Crystal	Space group	Theory	Volume [Å³ per atom]
CuCo3Al2	P4/mmm	PET-OMat-S (machine-learned potential)	11